Simulation summary

PbLu2F8 (space group C2/m) by r²SCAN -> electron mass (at 25° from [10−1]) 0.58 m_e, electron mass (along b) 1.8 m_e, electron mass (at 3° from [101]) 1.9 m_e
UPb₂Rb₃S₆ (space group No. 12) by r²SCAN+rVV10 -> electron mass (at 6° from the normal to the ab plane) 2.8 m_e, electron mass (at 6° from a) 5.0 m_e, electron mass (along b) 6.5 m_e
RbInI2 (space group R-3m) by r²SCAN+rVV10 -> electron mass (in the ab plane) 0.35 m_e, electron mass (along c) 1.1 m_e
Rb2CeW3O12 (space group R-3m) by r²SCAN -> electron mass (in the ab plane) 19 m_e, electron mass (along c) 8.2 m_e